DFT results

1. α-cristobalite SiO2(101) with single silanols (one OH per surface Si) at 4.9 per nm², reaction O-H* + Co(EtCp)2 → O-Co(EtCp)* + EtCpH (first ligand exchange), lateral cell area of 1.63 nm²: rev-vdW-DF2//r2SCAN+rVV10 (remark: r2SCAN+rVV10 missed its lab check on barriers; a spin crossing wasn't calculated) activation barrier (from the adsorbed state) 1.33 eV, transition-state energy (relative to the separated reactants) 0.53 eV, reverse barrier (from the adsorbed products) 0.59 eV
2. ferroelectric orthorhombic hafnium oxide, La–La defect pair (LaHf–LaHf), charge -1, spin 1/2, about C1 symmetry, nucleus: Hf with 7 O at 2.03 to 2.23 Å, 2.23 Å from the atom with the most spin: DD-PBE0 on HSE06 geometries (remark: this charge is never the stable one; the defect's images may have set the spin's place; the electron may be partly the host's own; the isotropic part lacks core polarization) isotropic ¹⁷⁷Hf hyperfine coupling a -8.18 MHz, axial ¹⁷⁷Hf hyperfine coupling b (A∥ = a + 2b) 0.29 MHz
3. H atom adsorbed on Mo(321) at a CH3 precoverage of 7.2 nm⁻², lateral cell area: 1.11 nm²: rev-vdW-DF2 (remark: this method missed its lab check on clean surfaces; the search may have missed a lower arrangement of the layer) formation energy (against H2(g)) -0.73 eV, change in adsorption energy from the clean surface (positive if weaker) 0.03 eV
4. 2-atom manganese cluster supported on monolayer PtSe2 in the 1T phase: r2SCAN+rVV10 (remark: this method missed its lab check; reactions weren't searched for, so a lower one may exist) energy of a form that breaks surface bonds, relative to the lowest intact form -2.07 eV
5. Si(001)-(2×1) surface terminated with hydrogen except at the reaction site, band of the rock of SiH3 bonded to Si (mixed with the motion of the slab's own bonds; Si-Cl stretch of Cl bonded to Si; 2 modes per cell) at the reacting site after the step SiH3Cl(g) → SiH3* + Cl* (at the two atoms of one dimer (bare Si and bare Si)), A_cell = 2.4 nm²: r2SCAN+rVV10 (remark: the product may have lower forms) harmonic wavenumber (intensity-weighted mean) 529 cm-1, harmonic wavenumber with D in place of H 467 cm-1
6. amorphous In-Ga-O with In:Ga = 3:1, In atom (bonded to 5 O; to 4 O without the defect; 3.62 Å from the defect) at interstitial H (charge -1; as H on metal; nearest metals Ga at 1.6 Å, In at 2.3 Å, In at 3.0 Å, Ga at 3.4 Å and In at 3.5 Å): HSE06 on r2SCAN geometries (remark: such values missed their lab check, which had only other elements; a learned potential made the glass; usually not the lowest form at this charge; includes a lasting rearrangement of the glass) quadrupole coupling C_Q of ¹¹⁵In -263 MHz
7. anatase TiO2 (I41/amd), vacancy of Ti, net spin 1 μB at charge -1 and 0 μB at charge -2, in a metastable form at charge -1: DFT-HSE06 (remark: one charge is never the lowest (negative U); the carrier changes its orbital on the way; the host also self-traps holes; from an extrapolated curve; such barriers missed their lab check, and real ones can be far lower) classical capture barrier from the configuration-coordinate curves (hole capture at charge -2) 0.00 eV
8. Co/Ge(100)-p(2×2) (single adatom, clean surface with buckled dimers), with any surface reaction taken into account: rev-vdW-DF2 (remark: the same calculation in r2SCAN+rVV10 missed its lab check; may include a change of the surface itself; an atom lies within the surface; it reacts with the surface, and a lower structure may well be missing) binding energy against the free atom (positive if bound) 4.84 eV
9. adsorbate-free β-Ga2O3(010), etch step *OH + *OH → *O + H2O(g) (H2O forming from OH and a neighbouring OH; once the site has reacted with 2 HCl), 1.37 nm² slab model: RPBE//r2SCAN+rVV10 (remark: not checked against measurements; a higher saddle may lie on the way; the initial surface may have a lower form; the saddle covers only a later part of the step; the surface is metastable, as it has a lower form) activation barrier 1.60 eV
10. N2 adsorbed on the Rh(100) surface: rev-vdW-DF2 zero-point energy change on adsorption 0.05 eV, net Bader charge on the adsorbate -0.71 e, work function change on adsorption (one adsorbate per 1.16 nm²) 0.07 eV, highest harmonic wavenumber of the adsorbate 1317 cm-1
11. bare cubic TaN(100), distorted, Al atom (bonded to O and 2 C, and to N of the surface) of intact adsorbed AlMe2(OiPr), coverage 0.65 per nm²: r2SCAN+rVV10 (remark: the thin slab distorts; the surface is metastable, as it has a lower form) bond length Al-O 1.82 Å, shortest bond length Al-C 1.95 Å, longest bond length Al-C 2.02 Å, bond length Al-N (to the surface) 1.87 Å, height above the adsorbate-free surface's top heavy atom 2.0 Å
12. vanadium carbide (Fm-3m), mode I cleavage on (100), cleaved between atomic layers 2.07 Å apart, each surface terminated by both V and C: r2SCAN+rVV10 on r2SCAN geometries (remark: not checked against measurements) relaxed work of separation (both faces together, in the 1×1 cell) 3.37 J/m², rigid work of separation (both faces together, unrelaxed) 4.23 J/m², peak traction (in rigid separation, estimated at r2SCAN's peak opening) 33.9 GPa
13. anatase TiO2 (I41/amd) with a 0.781% F fraction on the O sublattice (4.6×10²⁰ cm⁻³), neutral dopants in a periodic supercell, undoped r2SCAN lattice parameters, without SOC: TASK on r2SCAN geometries (remark: not checked against measurements) Fermi level above the conduction band edge (undoped host with as many electrons in rigid bands) 0.202 eV, density of states at the Fermi level (undoped host with as many electrons in rigid bands) 3.8e+21 per eV per cm³
14. amorphous multicomponent oxide with In, Ga and Zn cations in a mole ratio of 10:1:1, O atom (neighbours In at 2.00 Å (which has 5 O), In at 2.09 Å (5 O), In at 2.12 Å (6 O)), melt-quench model no. 7, without defects: DFT-r2SCAN (remark: not checked against measurements; a learned potential made the glass) initial-state O 1s binding-energy shift (relative to its element's mean in the defect-free film) -0.23 eV
15. ruthenium dioxide (P4_2/mnm), Ar_{i} diffusion, parallel to [001], where diffusion is fastest: r2SCAN + harmonic transition-state theory (remark: not checked against measurements; run without spin, though r2SCAN would give the crystal moments; the small cell strains the interstitial, raising its energy; most of the impurity would be trapped at vacancies, so a measured diffusivity would be lower; reaching this path from the most stable site may cost more) log10 of the diffusivity in m²/s (100 °C) -17.2, log10 of the diffusivity in m²/s (400 °C) -13.0, log10 of the diffusivity in m²/s (800 °C) -11.0, activation energy of diffusion (Arrhenius slope at 400 °C) 0.70 eV, log10 of the diffusion prefactor D0 in m²/s (400 °C) -7.7
16. amorphous Y2O3, reaction Y-O + HBr → Y-Br + H-O of one molecule with one Y-O bond, at one 2.45 Å bond picked as typical, with the attacked Y bonded to 7 O, and the leaving O to 4 Y at angles of 88°, 91° and 141° to the bond: PBE0-D3(BJ) on r2SCAN+rVV10 geometries (remark: the same calculation in r2SCAN+rVV10 missed its lab check on reaction energies; a learned potential made the glass; other bonds change too; the search is unsure in glasses with a metal; the molecule falls apart with no barrier; the attacked bond doesn't fully break) reaction energy (from the free gas and the empty glass, negative if favourable) -0.99 eV
17. amorphous multicomponent oxide with In, Ga and Zn cations in a mole ratio of 2:1:3, O atom (bonded to 2 In and 2 Zn; 2.75 Å from the defect) at an O vacancy holding one H (charge +1; as H on metal; the missing O was bonded to 2 In, 1 Ga and 1 Zn; nearest metals Ga at 1.7 Å, In at 2.2 Å, In at 2.5 Å, Zn at 2.5 Å and Ga at 3.2 Å): DFT-r2SCAN (remark: not checked against measurements; a learned potential made the glass; without the cell's charged background, about 0.2 eV higher per unit of positive charge; with the core hole its sign may differ) initial-state O 1s binding-energy shift (relative to its element's mean in the defect-free film) 0.31 eV, initial-state O 1s binding-energy shift (relative to the same atom without the defect) 0.16 eV
18. tungsten (Im-3m), atomic carbon adsorbed on the (110) surface, stepped (5 4 -1) surface without reconstruction, 11.6 Å terraces, step edges parallel to [1-11], C atoms 8.2 Å apart along the step, each bound at the step to 1 edge, 1 terrace and 2 step-bottom W atoms: DFT-PBEsol height above the unrelaxed step edge -0.87 Å, offset from the unrelaxed step edge towards the lower terrace 2.10 Å, shortest C-W distance 2.12 Å
19. SiON wet-etch step in which H3PO4 and H3O⁺ jointly cleave the Si-N bond of the model cluster Si(OSiH3)(NH2)2-NHSiH3 in water, associative reaction path, 1 M etchant as a preformed complex, 3 added explicit waters: ωB97M-V/SMD//B3LYP-D4 (remark: this method missed its lab check) electronic energy of the third intermediate relative to the separated reactants (adduct) -158.9 kJ/mol, electronic energy of the fourth transition state relative to the separated reactants (Si-O breaks) -136.3 kJ/mol, electronic energy of the fourth intermediate relative to the separated reactants (adduct) -159.3 kJ/mol, electronic energy of the fifth transition state relative to the separated reactants (H transfer) -150.3 kJ/mol, electronic energy of the fifth intermediate relative to the separated reactants (adduct) -165.7 kJ/mol, electronic energy of the sixth transition state relative to the separated reactants (Si-O forms) -140.1 kJ/mol
20. Y,Gd-codoped polar orthorhombic (Pca2_1) ZrO2 with Y on 3.12% and Gd on 3.12% of the cation sites and compensating vacancies on 1.56% of the O sites, zero stress, single Zr30YGdO63 SQS, homogeneous polarization switching via the tetragonal phase: r2SCAN+rVV10 (remark: this method missed its lab check; real films switch at far lower fields) intrinsic coercive field from the path's steepest slope (forward) 7.7 MV/cm, intrinsic coercive field from the path's steepest slope (backward) 5.4 MV/cm
21. a Si vacancy with added 2 H near the interface of Si2N2O on Si(001), 3.5 Å into the Si from interface 1: DFT-HSE06 (remark: one site in one model; includes a wider rearrangement of the stack; a broken-symmetry spin state; not checked against measurements) binding energy (positive if bound) relative to 2 free H atoms (Fermi level at the CBM of Si) 6.56 eV
22. the transition state in the aqueous cleavage of the In-N bond of InCl2(H2O)-NHIn(OH)2(H2O) (a cluster model of InN) by water, 3 further explicit waters, in pure water, hydrolysis; at this point: In-N breaks and 2 H transfers: B3LYP-D4/C-PCM In-N distance (bond to the leaving group) 2.878 Å, magnitude of the imaginary frequency 163 cm-1
23. clean GaSb (110) facet, reaction Bi(CH3)3(g) → Bi(CH3)2* + CH3* (dissociative adsorption; Bi(CH3)2 goes to the Sb atom and CH3 to the Ga atom) at two bonded surface atoms (bare Ga and bare Sb), lateral cell area of 1.58 nm²: transition-state theory on HSE06-D3(BJ)//r2SCAN+rVV10 (remark: r2SCAN+rVV10 missed its lab check on barriers; a higher saddle may lie on the way) log10 of the rate of crossing the barrier in s⁻¹ (from the gas at 1 Torr, per free site, 400 °C) -1.0, log10 of the rate of crossing the barrier in s⁻¹ (from the gas at 1 Torr, per free site, 550 °C) -0.6, log10 of the rate of crossing the barrier in s⁻¹ (from the gas at 1 Torr, per free site, 700 °C) -0.2, log10 of the rate constant of crossing the barrier in s⁻¹ (from the adsorbed state, 400 °C) 3.0, log10 of the rate constant of crossing the barrier in s⁻¹ (from the adsorbed state, 550 °C) 4.9, log10 of the rate constant of crossing the barrier in s⁻¹ (from the adsorbed state, 700 °C) 6.2
24. 4-cation-layer free-standing (001) slab of C2/m θ-Al2O3, indexed with a = 11.8 Å, b = 2.9 Å, c = 5.6 Å, no adsorbates: r2SCAN on r2SCAN+rVV10 geometries (remark: not checked against measurements; it may have no barrier to the lower form; only metastable) magnitude of the difference between its faces' vacuum levels 2.39 eV
25. gas-phase ligand exchange between RhF6 and Ga(CH3)3 to form Rh(CH3)F5 and Ga(CH3)2F: transition-state theory with Eckart tunneling on PBE0-D3(BJ)//ωB97X-D3(BJ) (remark: not checked against measurements; in ωB97M-V at 300 °C it's limited by collisions, so only an upper bound; one step's saddle wasn't found in DFT; overstated, as the saddle lies below the reactants; the pair may be trapped as a complex) log10 of the rate constant in cm³ molecule⁻¹ s⁻¹ (100 °C, high-pressure limit) -9.6, log10 of the rate constant in cm³ molecule⁻¹ s⁻¹ (200 °C, high-pressure limit) -9.5, log10 of the rate constant in cm³ molecule⁻¹ s⁻¹ (300 °C, high-pressure limit) -9.5, log10 of the rate constant in cm³ molecule⁻¹ s⁻¹ (400 °C, high-pressure limit) -9.5
26. gas-phase dissociative electron attachment e⁻ + La(NH2)(OiPr)2 → La(NH2)(OiPr) + OiPr⁻: r2SCAN-D4//ωB97X-D3(BJ) (remark: not checked against measurements) thermochemical threshold energy at 0 K 2.84 eV
27. cubic SrTiO3 (Pm-3m) with F on 2.08% of the O sites (1.0×10²¹ cm⁻³), periodic array of neutral dopants, at the undoped r2SCAN lattice, no spin-orbit coupling: DFT-r2SCAN (remark: not checked against measurements; forms that distort the whole host were lower) dopant scattering potential for electrons (rms matrix element times cell volume, between states 0.80 Å⁻¹ apart and 0.09 eV from the band edge) 3 eV Å³
28. surface-fluorinated bixbyite In2O3(111) (F coverage: 3.4 atoms/nm²), reaction In(dmae)* + 2 F* → In vacancy + InF2(dmae)(g) (dmae = 2-dimethylaminoethoxide) at a top In atom (originally bonded to 3 O and 3 F), A = 1.78 nm² per surface cell: RPBE//r2SCAN+rVV10 (remark: not checked against measurements) desorption energy of the etch product 2.94 eV
29. clean (10-10) facet of AlN, ordered monolayer of the alcohol C10H5F17O (R-OH → RO* + H*, R = 1H,1H,2H,2H-perfluorodecyl, H* on a surface anion), 3.24 molecules/nm², 1 per cell: optB88-vdW on rev-vdW-DF2 geometries (remark: this kind of calculation missed its lab check; such changes were mostly too negative) change in work function on coating (the step in the vacuum level, with no band bending) 1.71 eV
30. amorphous In-Ga-Zn oxide (In:Ga:Zn = 2:1:2), O atom (bonded to 1 In and 3 Zn; 3.85 Å from the defect) at interstitial H (charge +1; as a hydroxyl; nearest metals Zn at 2.3 Å, Ga at 2.5 Å, Zn at 2.5 Å, In at 2.7 Å and Ga at 2.9 Å): LAK on r2SCAN geometries (remark: such values missed their lab check; a learned potential made the glass) quadrupole coupling C_Q of ¹⁷O 1.82 MHz
31. near-interface O vacancy in SiO2/4H-SiC(1-100), 2-coordinated site (all Si) in amorphous SiO2, 5.5 Å away from interface 1: DFT-r2SCAN (remark: one site in one model; the same calculation in HSE06 missed its lab check) transition level above valence band of 4H-SiC (+2/0) 0.09 eV
32. beta-MoSi2 (P6222), interstitial Au: DFT-r2SCAN (remark: may be far off, from a poor partition) Bader charge of the Au atom (defect charge +1) -2.66 e, Bader charge of the Au atom (defect charge -1) -2.62 e